Calculated properties

GaCsTe2 (space group C2/c)
functional: r²SCAN+rVV10
bulk modulus: 21 GPa

Fe2Ca2P2N (space group C2/m)
functional: DFT (r2SCAN)
bulk modulus: 76 GPa

Ba6Zn2Ga (space group Fmmm)
functional: r²SCAN+rVV10
bulk modulus: 16 GPa

IrCoSrB2 (space group I-4m2)
functional: DFT (r2SCAN)
bulk modulus: 106 GPa

Cr4FeAgSe8 (space group F-43m)
functional: DFT (r2SCAN)
bulk modulus: 74 GPa

Sc2AsSe (space group R3m)
functional: DFT (r2SCAN)
bulk modulus: 86 GPa

Cu4La3Ge4 (space group Immm)
functional: DFT (r2SCAN)
bulk modulus: 91 GPa

PdRh4Mg5 (space group P4/mmm)
functional: DFT (r2SCAN)
bulk modulus: 123 GPa

Zr5Ru3 (space group P4/mmm)
functional: DFT (r2SCAN)
bulk modulus: 155 GPa

Ni20Mg3P6 (space group Fm-3m)
functional: DFT (r2SCAN)
bulk modulus: 189 GPa

Ga4Au4Ba3 (space group Immm)
functional: DFT (r2SCAN)
bulk modulus: 55 GPa

Ti3O3N2 (space group Cm)
functional: DFT (r2SCAN)
bulk modulus: 197 GPa

SrLiP (space group P6_3/mmc)
functional: DFT (r2SCAN)
bulk modulus: 48 GPa

Y3Cu6Ga5 (space group Immm)
functional: DFT (r2SCAN)
bulk modulus: 104 GPa

C7H17EuO11 (space group P-1)
functional: r²SCAN+rVV10
bulk modulus: 31 GPa

CdAg2GeS4 (space group Pmn2_1)
functional: DFT (r2SCAN)
bulk modulus: 59 GPa

Sn2Mg3 (space group R-3c)
functional: DFT (r2SCAN)
bulk modulus: 47 GPa

Bi2AgS3F (space group P2_1/m)
functional: DFT (r2SCAN)
bulk modulus: 42 GPa

ScBiCa2O6 (space group P2_1/c)
functional: DFT (r2SCAN)
bulk modulus: 146 GPa

AlFeY2C (space group P4/mmm)
functional: DFT (r2SCAN)
bulk modulus: 93 GPa

TaFe4Ir (space group F-43m)
functional: DFT (r2SCAN)
bulk modulus: 208 GPa

Au2AgY3 (space group P4/mmm)
functional: DFT (r2SCAN)
bulk modulus: 87 GPa

IrPtSi2 (space group Pmc21)
functional: DFT (r2SCAN)
bulk modulus: 213 GPa

PtIrFeV (space group Pmmm)
functional: DFT (r2SCAN)
bulk modulus: 238 GPa

Cu5Pd6Mn (space group Cmmm)
functional: DFT (r2SCAN)
bulk modulus: 167 GPa

Mn3NiMgO8 (space group R-3m)
functional: r²SCAN+U
bulk modulus: 118 GPa

Pd4BBi (space group C2/c)
functional: DFT (r2SCAN)
bulk modulus: 132 GPa

Y2CoGa4Ge2 (space group I4/mmm)
functional: DFT (r2SCAN)
bulk modulus: 92 GPa

InRu2Si (space group P4/mmm)
functional: DFT (r2SCAN)
bulk modulus: 214 GPa

Pt4NiLa7 (space group Cm)
functional: DFT (r2SCAN)
bulk modulus: 55 GPa

Mo2InNaO8 (space group P-1)
functional: DFT (r2SCAN)
bulk modulus: 36 GPa

MnFrBr3 (space group P6_3/mmc)
functional: r²SCAN+U+rVV10
bulk modulus: 18 GPa